Simulation summary

According to r2SCAN, orthorhombic BaCu4Sr (Immm, orthorhombic) has a bare conduction-electron plasma energy E_p of 4.19 eV, a smallest principal Drude plasma energy ħω_p of 3.52 eV, a lowest plasmon energy of 6.83 eV, a plasmonic quality factor −ε_1/ε_2 at 633 nm of 0.31, a solar energy absorption of an opaque layer of 42 % and a light transmittance τ_v of a 10 nm layer of 36 %. At the r2SCAN level, tetragonal Ba5InZn4 (P4/mmm, tetragonal) shows a bare conduction-electron plasma energy E_p of 4.19 eV, a smallest principal Drude plasma energy ħω_p of 3.77 eV, a lowest plasmon energy of 3.56 eV, an energy width of the transparent range above the plasmon of 0.00 eV, a plasmonic quality factor −ε_1/ε_2 at 633 nm of 0.39 and a solar energy absorption of an opaque layer of 35 %. At the r2SCAN level, tetragonal AsLaOTa (P4/nmm, tetragonal) shows a bare conduction-electron plasma energy E_p of 3.09 eV, a smallest principal Drude plasma energy ħω_p of 0.67 eV, a lowest plasmon energy of 1.11 eV, an energy width of the transparent range above the plasmon of 0.00 eV, a solar energy absorption of an opaque layer of 64 % and a light transmittance τ_v of a 10 nm layer of 44 %. At the r2SCAN level, tetragonal Au3NbZn2 (P4/mmm, tetragonal) shows a bare conduction-electron plasma energy E_p of 6.67 eV, a smallest principal Drude plasma energy ħω_p of 4.98 eV, a lowest plasmon energy of 11.94 eV, a plasmonic quality factor −ε_1/ε_2 at 633 nm of 0.34, a solar energy absorption of an opaque layer of 30 % and a light transmittance τ_v of a 10 nm layer of 30 %.